We ran PBEsol on Sc5Al3N8 (space group No. 166) (at 4 gigapascals) and found that its calculated VBM–CBM gap is 0.3 eV.

We ran GW (G₀W₀@PBE) on ZrSn2S6 (space group No. 12) and found that its calculated VBM–CBM gap is 1.5 eV.

We ran PBE on In7GaAsSb7 (space group Cm) and found that its calculated VBM–CBM gap is 0.0 eV.

When MgHgSe2 (space group No. 160) (under biaxial strain of +1.6% in the (0001) plane) is calculated with HSE06@PBE, the calculated VBM–CBM gap is 0.9 eV.

We ran r2SCAN+rVV10 on Ca3GeS (space group No. 74) (uniaxial [010] strain of -4.5%) and found that its calculated VBM–CBM gap is 0.8 eV.

We ran r2SCAN+D3(BJ) on Cu2In3Sn (space group Amm2) (at 1.5 GPa) and found that its calculated VBM–CBM gap is 0.0 eV.

We ran revTPSS on chalcopyrite AgGaS2 (space group I-42d) (+3% biaxial strain in the (001) plane) and found that its calculated VBM–CBM gap is 1.0 eV. In the lab, unstrained AgGaS2 (chalcopyrite, I-42d) shows a band gap of 2.6 eV (direct, approximate).

When Mo4SSe7 (space group P3m1) (-3.6% biaxial strain in the (0001) plane) is calculated with HSE06@PBE, the calculated VBM–CBM gap is 1.1 eV.

When an atomically thin sheet of magnesium aluminum hydride is calculated with WC, the calculated VBM–CBM gap is 4.6 eV.

When MgHgCu (space group No. 74) is calculated with LDA, the calculated VBM–CBM gap is 0.0 eV.

When SnSi2Ge3 (space group No. 156) (uniaxial [0001] strain of -1%) is calculated with B3LYP, the calculated VBM–CBM gap is 1.0 eV.

When WO3 (space group P4/nmm) (-3% biaxial strain in the (001) plane) is calculated with GW (G₀W₀@PBE), the calculated VBM–CBM gap is 1.2 eV. In the lab, unstrained WO3 (phase not stated) shows a band gap of 2.6 eV (direct).